2 ML of pseudomorphic Re on Ru(0001) | r²SCAN+rVV10 (remark: the added element's arrangement is assumed) | d-band centre of top-layer Re relative to the Fermi level: -0.59 eV